First-principles data

compound, space group, system, functional, remark, "lowest diagonal component of the elastic dipole tensor in its principal axes, for charge state +2 and a Fermi level at the valence band edge (positive if it swells the crystal) [eV]", second-largest principal value of the elastic dipole tensor P_ij at q = +2 with the Fermi level at the valence band edge (positive sign for expansion) [eV], "elastic dipole tensor, max. principal value (q = +2, E_F at VBM, > 0 for expansion) [eV]"
indium gallium zinc oxide, #10, "defect pair of aluminum at the gallium position and an oxygen interstitial, with its cations ordered, in its lowest form at each charge", DD-r2SCAN, not checked against measurements, 2.3, 14.9, 21.3